Simulation summary

Formula  Space group  experiment  Functional  Remark  Result
K3CdMn2F9  No. 164  -  HSE06 hybrid DFT  -  calculated minimum direct band gap 4.19 eV
Ba2GeAs2  P21/c  -  HSE06 hybrid DFT  -  calculated minimum direct band gap 1.17 eV; calculated band gap with SOC 0.91 eV
Sr2FePaO6  Fm-3m  -  HSE06 hybrid DFT  -  calculated minimum direct band gap 3.67 eV; calculated band gap with SOC 3.41 eV
Sc2Ti2O5S2  No. 139  -  HSE06 hybrid DFT  -  calculated minimum direct band gap 1.60 eV; calculated band gap with SOC 1.56 eV
NaAuF6  R-3  -  HSE06 hybrid DFT  -  calculated minimum direct band gap 4.54 eV; calculated band gap with SOC 4.50 eV; calculated min. direct gap (incl. SOC) 4.50 eV
SnGeSe3  P21/c  -  HSE06 hybrid DFT  -  calculated minimum direct band gap 1.72 eV; calculated band gap with SOC 1.45 eV; calculated min. direct gap (incl. SOC) 1.71 eV
C20H22F4I2N4O2  No. 2  -  HSE06 hybrid DFT  -  calculated minimum direct band gap 4.22 eV; calculated band gap with SOC 3.88 eV; calculated min. direct gap (incl. SOC) 3.97 eV
Cr(O2)F4  No. 2  -  HSE06 hybrid DFT  -  calculated minimum direct band gap 0.78 eV
CsRbGa2As2O7  Imm2  -  HSE06 hybrid DFT  -  calculated minimum direct band gap 4.91 eV; calculated band gap with SOC 4.81 eV
K2LiBi  No. 63  -  r2SCAN+rVV10  -  calculated minimum direct band gap 0.94 eV; calculated band gap with SOC 0.53 eV
CsNdHgSe3  No. 63  -  HSE06 hybrid DFT  4f levels left out  calculated minimum direct band gap 2.27 eV; calculated band gap with SOC 2.16 eV; calculated min. direct gap (incl. SOC) 2.16 eV
monoclinic gallium(III) sulfide  No. 9  band gap = 3.4 eV, band gap = 2.8 eV  HSE06 hybrid DFT  -  calculated minimum direct band gap 3.08 eV; calculated band gap with SOC 3.08 eV
ZnSnSb2  P-4m2  ZnSnSb2 (chalcopyrite, I-42d): band gap = 0.4 eV (298 K)  HSE06 hybrid DFT  -  calculated minimum direct band gap 0.28 eV; calculated band gap with SOC 0.00 eV
FeCm4OS6  No. 186  -  HSE06 hybrid DFT  -  calculated minimum direct band gap 2.59 eV; calculated band gap with SOC 2.49 eV
K2Hf(BO3)2  No. 166  -  HSE06 hybrid DFT  -  calculated minimum direct band gap 5.84 eV; calculated band gap with SOC 5.83 eV; calculated min. direct gap (incl. SOC) 5.83 eV
Sr2PbCl6  P42/mnm  -  HSE06 hybrid DFT  -  calculated minimum direct band gap 5.58 eV; calculated band gap with SOC 4.65 eV; calculated min. direct gap (incl. SOC) 4.65 eV
C14H9LaN2O10  No. 2  -  r2SCAN+rVV10  -  calculated minimum direct band gap 2.78 eV
Rb2TlCrF6  Fm-3m  -  HSE06 hybrid DFT  -  calculated minimum direct band gap 5.65 eV; calculated band gap with SOC 5.41 eV
RbIn3Br4  No. 65  -  HSE06 hybrid DFT  -  calculated minimum direct band gap 2.05 eV; calculated band gap with SOC 2.02 eV
CdZn2Te3  No. 9  -  GW (G₀W₀@r2SCAN)  -  calculated minimum direct band gap 2.22 eV; QP weight at the VBM 0.78; quasi-particle pole strength at the conduction band bottom 0.80; calculated band gap with SOC 1.96 eV; calculated min. direct gap (incl. SOC) 1.96 eV
C9H11FN2O5  No. 4  -  r2SCAN+rVV10  -  calculated minimum direct band gap 3.72 eV
CaAgBiSe3  No. 11  -  HSE06 hybrid DFT  -  calculated minimum direct band gap 1.77 eV; calculated band gap with SOC 0.96 eV; calculated min. direct gap (incl. SOC) 1.05 eV
SrCa2BiP  P4/mmm  -  HSE06 hybrid DFT  -  calculated minimum direct band gap 0.39 eV; calculated band gap with SOC 0.00 eV
rubidium perrhenate  No. 88  -  HSE06 hybrid DFT  -  calculated minimum direct band gap 5.82 eV; calculated band gap with SOC 5.78 eV; calculated min. direct gap (incl. SOC) 5.78 eV
TlBa2NpO6  No. 12  -  HSE06 hybrid DFT  -  calculated minimum direct band gap 2.19 eV; calculated band gap with SOC 1.95 eV; calculated min. direct gap (incl. SOC) 2.01 eV
K2Li2USe4  No. 12  -  HSE06 hybrid DFT  -  calculated minimum direct band gap 2.45 eV
LaThN2I  No. 11  -  HSE06 hybrid DFT  -  calculated minimum direct band gap 3.19 eV; calculated band gap with SOC 2.87 eV; calculated min. direct gap (incl. SOC) 3.14 eV
RbAg2PSeS3  No. 8  -  HSE06 hybrid DFT  -  calculated minimum direct band gap 2.66 eV; calculated band gap with SOC 2.04 eV
Bi2AlS4Br  No. 12  -  HSE06 hybrid DFT  -  calculated minimum direct band gap 2.56 eV; calculated band gap with SOC 2.03 eV; calculated min. direct gap (incl. SOC) 2.13 eV
Ba2LaBiO6  No. 87  Ba2LaBiO6 (monoclinic double perovskite, C2/m): optical gap = 1.77 eV (powder, diffuse reflectance); Ba2LaBiO6 (phase not stated): optical gap = 1.77 eV (powder, square-root (indirect-type) extrapolation, diffuse reflectance)  r2SCAN meta-GGA  -  calculated minimum direct band gap 2.78 eV; calculated band gap with SOC 2.63 eV
CeCrF5  No. 15  -  HSE06 hybrid DFT  -  calculated minimum direct band gap 3.81 eV
TeSeI2  No. 8  -  HSE06 hybrid DFT  -  calculated minimum direct band gap 1.09 eV; calculated band gap with SOC 0.48 eV; calculated min. direct gap (incl. SOC) 0.76 eV